{"formula": "Zr3MoN4", "sg": "Pmm2", "xc": "GGA-PBEsol", "Θ_D (elastic) [K]": 656.9}